DFT results

With HSE06+D3, we obtain for triclinic C₆H₁₀N₄O (space group P1̄) (at 0.5 GPa) (remark: doubtful: two programs disagree under rVV10) an orientationally averaged effective hole mass (harmonic average) of 5.480 m_0.
Calculations on rhombohedral Cd₃Mg₂Se₄Te (space group R3m) with PBEsol yield a lowest zone-center optical phonon frequency (negative if imaginary) of 23.00 cm⁻¹.
With vdW-DF-cx, we obtain for orthorhombic La₃Pt₂Ge₂ (space group Immm) (remark: doubtful: it includes the strain energy of another functional's geometry) an enthalpy of formation of -0.98 eV/atom.
Calculations on tetragonal Sr₂AgCuS₂F₂ (space group P4̄m2) with evGW0@r2SCAN yield a lowest photon energy hν with α ≥ 10 μm⁻¹ of 4.070 eV, an optical reflectivity at a wavelength of 589 nm of 15.31 %, a real part of the complex refractive index at 589 nm of 2.286, an imaginary refractive index (589 nm) of 0.000, a real part of the complex refractive index at 193 nm of 2.549 and an imaginary refractive index (193 nm) of 1.397.